DFT results

[DFT-r2SCAN] Ba2 Bi1 La1 O6 (R-3): energy above hull = 0.0 meV/atom, cohesive energy = 5.33 eV/atom, density = 7.00 g/cm³, formation energy with spin-orbit coupling = -2.553 eV/atom
[DFT-r2SCAN] TaV (P63/mmc): mean Bader basin volume (Ta) = 18.5 Å³, mean Bader basin volume (V) = 13.0 Å³
[DFT-r2SCAN] Al1 Ca1 Mg1 Zn1 (F-43m): mean Bader basin volume (Ca) = 13.9 Å³, mean Bader basin volume (Mg) = 7.5 Å³, mean Bader basin volume (Zn) = 28.3 Å³, mean Bader basin volume (Al) = 34.7 Å³
[r²SCAN + spin-orbit coupling] Ba1 Ni1 O6 Te1 (P312): valence spin splitting = 65 meV, conduction spin splitting = 6 meV
[DFT-r2SCAN] C2 Cs2 K1 O6 (C2/m): resistivity times mean free path along worst axis = 174 ×10⁻¹⁶ Ω m², spin polarisation of current = -100 %
[r²SCAN+rVV10] Na3 Te6 Ti2 Y1 (C2/m): volume = 28.3 Å³/atom
[DFT-r2SCAN] Co3 Ni1 P2 (Pmc21): electrons per atom (filled shells, Co 3d) = 7.9, band centre from the Fermi level (filled shells, Co 3d) = -2.21 eV, electrons per atom (filled shells, Ni 3d) = 8.8, band centre from the Fermi level (filled shells, Ni 3d) = -2.10 eV, electrons per atom (filled shells, P 3p) = 3.7, band centre from the Fermi level (filled shells, P 3p) = -5.77 eV
[DFT-r2SCAN] Li3TaO4 (P2/c): shear modulus = 61.5 GPa, Young's modulus = 153 GPa, Poisson ratio = 0.25, density = 5.92 g/cm³, hydrostatic bulk modulus = 99.9 GPa, universal anisotropy index = 1.7
[DFT-r2SCAN] Ag1 S4 Sn1 Y1 (Imma), 119Sn Mössbauer spectrum: isomer shift against CaSnO3 or SnO2 (Sn) = 1.19 mm/s, quadrupole splitting (Sn) = 0.37 mm/s, field gradient Vzz (Sn) = -4.28 ×10²¹ V/m², field gradient's asymmetry (Sn) = 0.59
[DFT-r2SCAN] Ge1 Ni1 Rh1 Zn1 (I-4m2): resistivity times mean free path along worst axis = 15.2 ×10⁻¹⁶ Ω m²
[DFT-r2SCAN] Sc6Ni2Ag (Immm): states at the Fermi level = 1.09 per eV per atom
[DFT-r2SCAN] Ag2 Au9 Sb1 (P4/mmm): states at Fermi level with spin-orbit coupling = 0.29 per eV per atom
[r²SCAN+rVV10 shifted to the HSE06 gap] Au1 Sb5 Sr8 (I-4): refractive index at long wavelengths = 3.18, electronic permittivity = 10.1, refractive index at 589 nm = 3.66, birefringence at long wavelengths = 0.124, birefringence at 589 nm = 0.071, onset of direct absorption at 1 per μm = 1.40 eV
[DFT-r2SCAN] Mg4RuGa5 (I4mm), 99Ru Mössbauer spectrum: isomer shift against Ru metal (Ru) = -0.31 mm/s, quadrupole coupling (Ru) = -0.29 mm/s, field gradient Vzz (Ru) = -3.68 ×10²¹ V/m², field gradient's asymmetry (Ru) = 0.00
[DFT-r2SCAN] Pt4 Ru1 (R-3m): reflectance (450 nm) = 74 %, reflectance (550 nm) = 78 %, reflectance (633 nm) = 79 %, reflectance (650 nm) = 80 %
[DFT-r2SCAN] Ca1 Cu1 F6 (P-1): nearest neighbours (Cu–F) = 1.75 Å, nearest neighbours (Ca–F) = 2.27 Å